## In₂ZnZr [P4/mmm]
DFT (r2SCAN) results
Zr 4d PDOS per atom integrated over occupied states: 3.5
normalized first moment of the occupied Zr 4d projected density of states about EF: -2.17 eV
Zn 3d PDOS per atom integrated over occupied states: 10
normalized first moment of the occupied Zn 3d projected density of states about EF: -7.73 eV
In 5s PDOS per atom integrated over occupied states: 1.1
normalized first moment of the occupied In 5s projected density of states about EF: -6.42 eV